According to DFT (r2SCAN), a Ga dangling bond with As_3 back-bonding and an added H, near the Al2O3-on-In0.5Ga0.5As(110) interface (1.1 Å into the In0.5Ga0.5As from interface 1, the upper (110) face of In0.5Ga0.5As against Al2O3) (remark: one site in one model; this method missed its lab check) has a Ga–H interatomic distance, q = 0 of 1.583 Å, a harmonic Ga-H stretch wavenumber, charge state 0 of 1826 cm⁻¹, an anharmonic Ga-H stretch LVM frequency, charge state 0 of 1769 cm⁻¹, a harmonic Ga–²H stretching frequency, charge state 0 of 1301 cm⁻¹ and an anharmonic Ga–D stretching-mode wavenumber (q = 0) of 1271 cm⁻¹.